Simulation summary

rev-vdW-DF2 gives an ordered monolayer of the alcohol C8H18O (R-OH → RO* + ½ H2, R = octyl) on bare Cu(100) (4.51 molecules per nm², 2 per cell) (remark: this kind of calculation missed its lab check; such changes were mostly too negative) a WF shift vs. uncoated substrate of -1.53 eV.
optB88-vdW on rev-vdW-DF2 geometries gives an ordered monolayer of the carboxylic acid C13H10O2 (R-COOH → RCOO* + ½ H2, R = biphenyl-4-yl) on clean silver (111) surface (areal density 3.97 nm⁻², 2-molecule supercell) (remark: this kind of calculation missed its lab check; such changes were mostly too negative; noisy by about 0.05 eV) a WF shift vs. uncoated substrate of -0.72 eV.
rev-vdW-DF2 gives an ordered monolayer of the thiol C11H22S (R-SH → RS* + ½ H2, R = undec-10-enyl) on bare (110)-oriented RuAl surface (areal density 3.19 nm⁻², 2-molecule supercell) (remark: this kind of calculation missed its lab check; r2SCAN+rVV10's magnetism here may be an artefact; such changes were mostly too negative) a WF shift vs. uncoated substrate of -0.93 eV.
BEEF-vdW on rev-vdW-DF2 geometries gives an ordered monolayer of the alcohol C10H5F17O (R-OH → RO* + ½ H2, R = 1H,1H,2H,2H-perfluorodecyl) on bare W(110) (2.36 molecules per nm², 1 per cell) (remark: this kind of calculation missed its lab check; such changes were mostly too negative) a WF shift vs. uncoated substrate of -0.80 eV.
optB88-vdW on rev-vdW-DF2 geometries gives an ordered monolayer of the phosphonic acid C6H6F9O3P (R-PO(OH)2 → RPO3H* + ½ H2, R = 1H,1H,2H,2H-perfluorohexyl) on clean gold (111) surface (areal density 2.75 nm⁻², 1-molecule supercell) (remark: this kind of calculation missed its lab check; such changes were mostly too negative; noisy by about 0.05 eV; without the herringbone reconstruction) a WF shift vs. uncoated substrate of 0.80 eV.
BEEF-vdW on rev-vdW-DF2 geometries predicts that an ordered monolayer of C6H6O (R-OH → RO* + H*, R = phenyl, H* on a surface anion) on clean (1$\bar{1}$02) facet of α-phase Al$_2$O$_3$ (areal density 4.11 nm⁻², 2-molecule supercell) (remark: this kind of calculation missed its lab check; such changes were mostly too negative) has a change in work function after coating, taken as the vacuum-level step with band bending neglected of -0.10 eV.
rev-vdW-DF2 predicts that an ordered monolayer of the alcohol C12H26O (R-OH → RO* + ½ H2, R = dodecyl) on bare (100)-oriented TiN surface (areal density 3.2 nm⁻², 2-molecule supercell) (remark: this kind of calculation missed its lab check; such changes were mostly too negative) has a WF shift vs. uncoated substrate of 0.08 eV.
BEEF-vdW on rev-vdW-DF2 geometries predicts that an ordered monolayer of the carboxylic acid C8H8O2 (R-COOH → RCOO* + H*, R = benzyl, H* on a surface anion) on bare rutile SnO$_2$(110) (areal density 4.66 nm⁻², 2-molecule supercell) (remark: this kind of calculation missed its lab check; sensitive to the slab's thickness; such changes were mostly too negative; not every molecule is bonded to the surface; protons moved, so the layer isn't quite the equation's product) has a change in work function after coating, taken as the vacuum-level step with band bending neglected of -1.84 eV.